r2SCAN run on Na2Ca3Si3O10 (C2/c) finished: calculated band gap = 5.16 eV
HSE06 run on EuGdSe2 (R-3m) finished: calculated band gap = 0.00 eV